Calculated properties

DFT (r2SCAN) gives the (11-21) surface plane of NbV3Cr4Al4 in P-3m1 a surface energy of 2.27 J/m².
r2SCAN+rVV10 predicts that Zr2WSe7 in Pm has an energy of formation of -1.10 eV per atom.
r2SCAN0 gives BeF2 in Ia-3d a calculated band gap of 11.43 eV.
DFT (r2SCAN) gives Fe2Ni4H in Cmmm an energy of formation of -0.06 eV per atom.
r2SCAN+rVV10 gives Y6S11 in P2/c a volume of 21.1 Å³ per atom.
r2SCAN+U gives CoMnO2(BO3) in P-1 a volume of 8.4 Å³ per atom.
DFT (r2SCAN) predicts that Fe3Au in Pm-3n has a net moment of 2.25 μB per atom.
r2SCAN+rVV10 predicts that Cs4HgP2 in R-3m has a volume of 43.7 Å³ per atom.